{"compound": "clean α-Al2O3(0001) slab", "system": "surface Al atom (bonded to 5 O; 1.5 Å below the adsorbate-free surface's top heavy atom) beside intact adsorbed hexafluoroacetylacetone (enol), adsorption density 0.73 nm⁻²", "method": "PBEsol ΔSCF on r2SCAN+rVV10 geometries", "remark": "its lab check passed, but had no case like this; its calibration, in a metal, may not carry over; at best metastable, as a reacted form is lower; a bond of the surface opens", "Al 2p3/2 binding energy (referenced to the vacuum level of the adsorbate-free surface, calibrated to one measured line) [eV]": 78.77}